Calculated properties

1. pristine aluminum (111) substrate, surface Al atom (bonded to 6 Al, and to C of the adsorbate; 0.6 Å above the adsorbate-free surface's top heavy atom) beside the adsorbed product of the step AlMe2(OiPr) → AlMe(OiPr)* + Me*, 0.91 nm⁻² coverage: r2SCAN on r2SCAN+rVV10 geometries (remark: the product may have lower forms) Bader charge on Al in the ground state 1.00 e, atoms-in-molecules (AIM) charge on Al with the core vacancy present and its charge counted -0.28 e
2. amorphous In-Ga-Zn oxide (In:Ga:Zn = 2:3:1), O atom (neighbours Ga at 1.85 Å (which has 5 O), Ga at 2.02 Å (5 O), In at 2.09 Å (6 O)), defect-free, quenched sample 2, 1 eV broadening, energy scale calibrated to ZnO's measured peak: r2SCAN with a full core hole (remark: not checked against measurements; a learned potential made the glass) O K-edge absorption intensity at the top of peak 1 of 4 (as a cross section) 0.99 Mb, σ_abs at O K-edge peak 2 of 4 0.73 Mb, peak absorption cross section σ_peak at the oxygen K edge (3rd peak out of 4) 0.90 Mb, σ_abs at the 4th of 4 O K-edge maxima 0.48 Mb
3. a-In–Ga–Zn–O with cation ratio In:Ga:Zn = 2:1:3, Zn atom (bonded to 4 O at 1.93 to 1.99 Å), pristine, quenched model 4: r2SCAN with semicore states (remark: such values missed their lab check; a learned potential made the glass) ⁶⁷Zn C_Q -10.2 MHz
4. a-In–Ga–Zn–O with cation ratio In:Ga:Zn = 1:1:2, O atom (bonded to 1 In, 1 Ga and 2 Zn; 2.77 Å from the defect) at an O vacancy holding two H (charge 0; as two H on metals; the missing O was bonded to 1 Ga and 2 Zn; nearest metals Ga at 1.9 Å, Zn at 1.9 Å, Zn at 2.1 Å, Zn at 3.1 Å and Ga at 3.3 Å): r2SCAN (remark: not checked against measurements; a learned potential made the glass; with the core hole its sign may differ) O 1s binding energy shift without final-state effects, relative to the O average in the defect-free film -0.26 eV, initial-state O 1s core-level binding energy shift relative to the same atom in the defect-free structure -0.16 eV
5. alpha-alumina [R-3c], complex of an oxygen vacancy defect and a substitutional yttrium impurity at the aluminum site (Vac_O–Y_Al), M_tot = 0 μ_B at q = 0, M_tot = 1 μ_B at q = -1: r2SCAN (remark: such values missed their lab check) lattice relaxation energy in charge state 0, starting from the relaxed structure of charge state -1 1.23 eV, Huang-Rhys parameter for charge state 0, from the relaxed geometry of charge state -1 23, effective phonon frequency ħΩ for charge state 0 in the 0/-1 configuration coordinate diagram 44 meV, lattice relaxation energy in charge state -1, starting from the relaxed structure of charge state 0 1.25 eV, Huang-Rhys parameter for charge state -1, from the relaxed geometry of charge state 0 22, effective phonon frequency ħΩ for charge state -1 in the 0/-1 configuration coordinate diagram 45 meV
6. H-covered diamond (111) surface, neutral S atom on C's site, 0.88 nm² surface cell: r2SCAN+rVV10 (remark: a carrier lies partly on the slab's underside) top-layer S Bader charge 0.44 e, Bader charge of the S atom (in the top atomic layer, without that site's H) 0.14 e
7. OH adlayer on the Al-terminated Ni2Al3(10-11) surface, surface cell area 1.21 nm²: rev-vdW-DF2 work function of the adsorbate-covered surface at 0.8 per nm² 3.73 eV, average QTAIM (Bader) charge per adsorbate at 0.8 nm⁻² -0.94 e, work function of the adsorbate-covered surface at 4.1 per nm² 3.75 eV, average QTAIM (Bader) charge per adsorbate at 4.1 nm⁻² -0.92 e, work function of the adsorbate-covered surface at 5.8 per nm² 3.69 eV, average QTAIM (Bader) charge per adsorbate at 5.8 nm⁻² -0.91 e
8. monoclinic hafnium oxide, complex of a substitutional titanium impurity at the hafnium site and a substitutional nitrogen impurity at the oxygen site (Ti_Hf–N_O), charge 0, spin 1/2, on the O site with 3 Hf at a mean 2.08 Å, about C1 symmetry, nucleus: O with 3 Hf at 2.02 to 2.16 Å, 2.81 Å from the atom with the most spin: HSE06 (remark: this charge is never the stable one) isotropic hyperfine interaction with the oxygen-17 nucleus -9.34 MHz, electron–nuclear dipolar coupling constant T for ¹⁷O (A∥ = A_iso + 2T) -4.69 MHz, electric quadrupole interaction constant eQV_zz/h of O-17 0.90 MHz, asymmetry of the EFG tensor 0.77, Voronoi spin population of the atom 0.027 electrons, s-orbital spin population in the atom's PAW sphere 0.001 electrons
9. splitting of CH3NCCH* into CH3N* and CHC* on the scandium/silicon-terminated (010) face of ScSi (c the shortest axis, b the longest): optB88-vdW//rev-vdW-DF2 (remark: the same calculation in rev-vdW-DF2 missed its lab check) activation barrier relative to the adsorbed reactant 1.34 eV
10. single tantalum atom on the (110) face of niobium: transition-state theory on PBEsol with r2SCAN+rVV10's prefactor (remark: the same calculation in r2SCAN+rVV10 missed its lab check on barriers) k_hop per path along the easiest direction (T = 25 °C) 170000 s⁻¹, k_hop per path along the easiest direction (T = 100 °C) 4.2e+06 s⁻¹, k_hop per path along the easiest direction (T = 250 °C) 1.6e+08 s⁻¹, k_hop per path along the easiest direction (T = 400 °C) 1.2e+09 s⁻¹
11. non-crystalline In-Zn oxide of metal composition In:Zn = 1:1, Zn atom (bonded to 4 O; 3.16 Å from the defect) at an O vacancy with one H 3.6 Å away (charge -1; as H on metal; the missing O was bonded to 1 In and 3 Zn; the metals nearest to the vacant site are In at 2.0 Å, Zn at 2.1 Å, In at 2.4 Å, In at 2.6 Å and Zn at 3.1 Å): r2SCAN (remark: such values missed their lab check; a learned potential made the glass; it may ionize in a larger cell; metals trap two of the electrons, and in HSE06 such forms are almost never as stable as charge +1) ⁶⁷Zn C_Q 17.3 MHz, asymmetry η_Q of the quadrupole coupling tensor 0.57
12. unbroken Si–Si bond near the interface of SiO2 with relaxed Si0.25Ge0.75(001), 0.7 Å into the Si0.25Ge0.75 from interface 2, at a site bonded to 2 Ge + 1 O + 1 Si: TASK (remark: one site in one model; shallow levels aren't counted) sole stable charge state within the Si0.25Ge0.75 band gap 0.00 e
13. a-In–Ga–Zn–O with cation ratio In:Ga:Zn = 1:3:6, O atom (bonded to 2 Ga and 1 Zn; 3.48 Å from the defect) at interstitial H (charge -1; as a hydroxyl; nearest metals Zn at 2.3 Å, Zn at 2.4 Å, Ga at 2.6 Å, Zn at 2.6 Å and In at 3.0 Å): HSE06 on r2SCAN geometries (remark: such values missed their lab check; a learned potential made the glass; metals trap two of the electrons, and in HSE06 such forms are almost never as stable as charge +1; includes a lasting rearrangement of the glass; the sign means little, as η is near 1) ¹⁷O NMR quadrupolar coupling parameter C_Q 4.24 MHz
14. gaseous SiMe2(NEtMe), name: (ethylmethylamido)dimethylsilicon: binary-encounter-Bethe (BEB) theory on G0W0 levels//ωB97X-D3(BJ) (remark: not checked against measurements) total electron-impact ionization cross section Q_ion(8 eV) 0.251 Å², total electron-impact ionization cross section Q_ion(10 eV) 0.773 Å², total electron-impact ionization cross section Q_ion(12 eV) 1.53 Å², total electron-impact ionization cross section Q_ion(15 eV) 3.61 Å², total electron-impact ionization cross section Q_ion(20 eV) 8.61 Å², total electron-impact ionization cross section Q_ion(30 eV) 15.6 Å²
15. wz-GaN:Mg,Sn with 8.33% Mg and 8.33% Sn as percentages of all cation sites, zero stress, single Ga40Mg4Sn4N48 SQS, homogeneous polarization switching via the nonpolar h-BN-like phase: LDA (remark: the same calculation in r2SCAN+rVV10 missed its lab check; real films switch at far lower fields) homogeneous-switching coercive field from the path's steepest slope, forward 35.7 MV/cm, intrinsic coercive field from max. dE/dP along the path, backward switching 34.5 MV/cm
16. cobalt [Fm-3m], adsorbed atomic F on the (111) surface, unreconstructed stepped (332) surface, 11.3 Å wide terraces, close-packed B steps with triangular microfacets, F adsorbed in fcc hollows at the terrace center every 7.3 Å parallel to the step, each bound to 3 terrace Co: r2SCAN+rVV10 on rescaled PBEsol geometries (remark: not checked against measurements) relative energy ΔE with respect to the most favorable terrace site 0.17 eV
17. uncovered Pt(111) surface, reaction Ta(NMe2)5 → Ta(NMe2)4* + NMe2* (dissociative adsorption), 1.07 nm² surface cell: r2SCAN+rVV10 (remark: not checked against measurements; a structure isn't fully relaxed; its electronic state is in doubt) energy of reaction from isolated reactants to product, at the best site identified -3.25 eV
18. B4 zinc oxide, complex of a substitutional silicon impurity at the zinc site and a substitutional copper impurity at the zinc site (Si_Zn–Cu_Zn), charge +2, C1 symmetry, local vibrational mode: the highest of 4, mainly a stretch of O-Si: r2SCAN (remark: its lab check passed, but had no case like this) ν_harm 885 cm⁻¹, harmonic frequency with the defect's ²⁸Si replaced by ³⁰Si 872 cm⁻¹, harmonic vibrational frequency with ¹⁸O substituted for ¹⁶O at an O site 1.64 Å from the defect Si atom 860 cm⁻¹
19. amorphous Si3N4 with 4.3 NH2 and 4.3 NH per nm², band of the symmetric C-H stretch of CH3 bonded to Si (3 modes per cell) at the reacting site after the step N-H* + SiMe3(NMe2) → N-SiMe3* + HNMe2, 1.2 nm² cell: rev-vdW-DF2 (remark: not checked against measurements; one small patch, and a learned potential made the glass; the product may have lower forms) IR intensity per cell with the field normal to the surface 4.8 km/mol
20. a-In–Ga–Zn–O with cation ratio In:Ga:Zn = 1:3:2, O atom (neighbours Ga at 1.85 Å (which has 4 O), Ga at 1.90 Å (4 O), Zn at 1.92 Å (4 O); 2.28 Å from the defect) at an O vacancy (charge 0; the missing O was bonded to 1 In, 1 Ga and 2 Zn; nearest metals In at 1.5 Å, Zn at 1.8 Å, Ga at 2.0 Å, Zn at 2.5 Å and Ga at 3.6 Å): r2SCAN ΔSCF (remark: not checked against measurements; a learned potential made the glass) ΔBE(O 1s) relative to the O mean in the defect-free film 0.12 eV
21. Ru(PF3)2 adsorbed on Ru/Si-terminated CsCl-type RuSi(110) precovered with 6.2 P per nm², 0.97 nm² cell: RPBE//rev-vdW-DF2 (remark: the same calculation in rev-vdW-DF2 missed its lab check on clean surfaces; the surface itself rearranges; the layer rearranges into a higher form than its reference, and a lower one may exist) formation energy referenced to solid Ru and gas-phase HF, PH3 and H2 -2.85 eV, coverage-induced change in adsorption energy from the clean surface (positive if weaker) -0.06 eV
22. TMIn precursor adsorbed on a bare (100)-oriented TaC substrate, molecular adsorption, coverage 0.78 nm⁻²: rev-vdW-DF2 (remark: the same calculation in r2SCAN+rVV10 missed its lab check) adsorption energy, defined as E(adsorbate/surface) − E(surface) − E(free adsorbate) -1.27 eV
23. Al migration in bulk Mo: RPBE (remark: the same calculation in r2SCAN missed its lab check) Q = E_f + E_m (E_f = 0 if no defect must form) 3.99 eV
24. pristine ruthenium (0001) substrate, C atom (bonded to H and 2 C, and to Ru of the surface; one of 4 alike) of intact adsorbed (benzene)(1,3-cyclohexadiene)ruthenium, 0.99 nm⁻² coverage: RPBE ΔSCF on r2SCAN+rVV10 geometries (remark: not checked against measurements; partly dissociated, with a bond stretched by over 18%) core-level C 1s binding-energy shift (relative to C bonded to H, 2 C and Ru in gaseous Ru(C6H6)(chd), a mean over 6 such atoms, after adding the adsorbate-free surface's work function) -1.41 eV
25. hexagonal La2O3 [P-3m1], Cr on La's site, net spin 3 μB at charge 0 and 4 μB at charge -1: DD-r2SCAN (remark: one vibration describes it poorly; the host also self-traps holes; from an extrapolated curve; such barriers missed their lab check, and real ones can be far lower) hole capture barrier E_b (classical, CCD, initial charge state q = -1) 1.74 eV
26. antipolar orthorhombic (Pbca) ZrO2 with In on 6.25% of the cation sites and compensating vacancies on 1.56% of the O sites, clamped to the polar phase's (001) plane at -2% biaxial strain, in its own lowest orientation, one quasi-random Zr30In2O63 cell: HSE06 on r2SCAN+rVV10 geometries (remark: not checked against measurements) top of the occupied states relative to that of the polar orthorhombic Pca2_1 film, anion-aligned -0.15 eV, CBM position referenced to the CBM of the polar Pca21 film, using anion alignment -0.14 eV
27. non-crystalline Ga-Zn oxide of metal composition Ga:Zn = 1:5, O atom (bonded to 1 Ga and 2 Zn; 2.96 Å from the defect) at interstitial H (charge +1; as a hydroxyl; nearest metals Zn at 2.3 Å, Zn at 2.4 Å, Zn at 2.4 Å, Ga at 2.6 Å and Zn at 3.1 Å): HSE06 on r2SCAN geometries (remark: such values missed their lab check; a learned potential made the glass; includes a lasting rearrangement of the glass) ¹⁷O NMR quadrupolar coupling parameter C_Q 4.75 MHz
28. N/ZrSi2(021) with Si termination, N present as an atomic layer, axes c < a < b, 4.9 N atoms/nm²: RPBE on rescaled rev-vdW-DF2 geometries (remark: the same calculation in rev-vdW-DF2 missed its lab check on pure metals) ⟨E_ads⟩ per N, reference NH3(g) − 3/2 H2(g), negative if exothermic 0.34 eV
29. OH-terminated amorphous InGaZnO4 (6.9 OH nm⁻²), band of the twist of SiH2 bonded to two O (mixed with the bend of OH bonded to two Zn; one mode per cell) at the reacting site after the step O-H* + O-SiH2(NHtBu)* → (O)2SiH2* + tBuNH2 (earlier: SiH2(NHtBu)2 binds at O-H and loses NHtBu as tBuNH2), cell area 1.2 nm²: PBEsol (remark: not checked against measurements; one small patch, and a learned potential made the glass; the product may have lower forms) IR intensity per cell with the field normal to the surface 0.3 km/mol
30. amorphous Ga2O3, O atom (neighbours Ga at 1.87 Å (which has 4 O), Ga at 1.88 Å (4 O), Ga at 1.91 Å (4 O); 2.2 Å from the defect) at an O vacancy holding one H (charge +1; as H on metal; the missing O was bonded to 3 Ga; nearest metals Ga at 2.0 Å, Ga at 2.0 Å, Ga at 2.2 Å, Ga at 3.1 Å and Ga at 3.3 Å): LAK ΔSCF on r2SCAN geometries (remark: not checked against measurements; a learned potential made the glass; without the cell's charged background, about 0.2 eV higher per unit of positive charge) ΔBE(O 1s) relative to the O mean in the defect-free film 0.87 eV
31. excess Be atom in non-crystalline W2C, starting positions at the largest voids, after relaxation, mean over sites: RPBE on r2SCAN geometries (remark: not checked against measurements; a learned potential made the glass; the glass settled further at some sites) insertion energy relative to bulk Be -0.31 eV
32. polar Pca2₁ phase of Hf0.5Zr0.5O2 with 12.5 cat.% Tm and compensating vacancies on 3.12% of O sites, zero stress, single Hf14Zr14Tm4O62 SQS, single domain, axis 1 ∥ long axis, axis 3 ∥ P (fluorite reference): PBEsol (remark: not checked against measurements; functionals disagree widely) piezoelectric coefficient d33 -1.2 pm/V, effective thin-film piezoelectric constant d33,f, clamped in plane, along c -1.41 pm/V